DFT results

tetragonal strontium molybdate, substitutional Cu impurity at the Mo site (Cu_Mo), 1-in-4 replacement by CAM-B3LYP (remark: doubtful) -> calculated width of the largest electronic gap close to EF 5.624 eV
lithium nitrate (C2/c, no. 15), substitutional F impurity at the O site (F_O), 1-in-18 replacement by r²SCAN -> total magnetic moment per cell 1 μ_B, largest on-site spin moment 0.344 μ_B
Hf3ZrRh2 (P4/mmm), (110) surface, 9.2 Å film by LDA -> workfunction 4.08 eV
beta-germanium nitride, substitutional Cu impurity at the Ge site (Cu_Ge), 1-in-18 replacement by MACE-MPA-0 (machine-learned potential) -> substitution energy E_sub 4.10 eV
InSnI₃ (indium tin iodide) (Cmcm, no. 63), substitutional Se impurity at the I site (Se_I) (site 2 of 2), 1-in-18 replacement by HSE06 -> calculated gap between the highest occupied and lowest unoccupied levels 0.823 eV, total magnetic moment per cell 1 μ_B, largest on-site spin moment 0.283 μ_B
Sr₂CuFeO₃S(100) surface (P4/nmm, no. 129), slab thickness = 3.8 Å by PBEsol -> electronic density of states near the Fermi level (within about 0.2 eV) 0.278 states/eV per atom, degree of spin polarisation around EF -82.05 %, largest on-site spin moment 3.480 μ_B
Pd₂AuCu₃ intermetallic (P4/mmm, no. 123), (110) surface plane, slab thickness = 6.4 Å by r²SCAN -> workfunction 5.04 eV
AgCu5 (Cmmm), (100) surface, 10.9 Å film by r²SCAN -> electronic density of states near the Fermi level (within about 0.2 eV) 0.287 states/eV per atom